DFT results

DFT (r2SCAN) predicts that a (11-20) slab of Ir (iridium) (R-3m, rhombohedral) (thickness t = 10.8 Å) has a work function Φ of 4.92 eV. When Ir (fcc, Fm-3m) is measured, the work function is 5.3 eV (polycrystal).
hybrid DFT (HSE06) predicts that ScCuIn(10-10) surface (P-62m, hexagonal) (thickness t = 6.3 Å) has a work function Φ of 3.86 eV.
HISS gives Mg4PtSi2(11-20) surface (R-3m, rhombohedral) (thickness t = 6.6 Å) a work function Φ of 3.99 eV.
DFT (r2SCAN) predicts that a film, in (010) orientation, of Nb3MoRu2 (approximately 13 Å thick, {110} in cubic notation, with iridium replacing the outermost ruthenium) has a work function Φ of 4.45 eV.